DFT results

CuPO$_4$ (space group No. 15) by r2SCAN meta-GGA => formation energy -1.59 eV per atom
ScMnCoSi$_2$ (space group No. 119) by r2SCAN meta-GGA => formation energy -0.62 eV per atom
Y$_{11}$Cu$_4$Al$_9$ (space group No. 65) by r2SCAN meta-GGA => formation energy -0.42 eV per atom
Cu$_3$Sn (space group No. 63) by r2SCAN meta-GGA => formation energy 0.03 eV per atom [experiment: Cu3Sn (phase not stated): formation enthalpy = -8 kcal/mol, or -0.0867 eV/atom]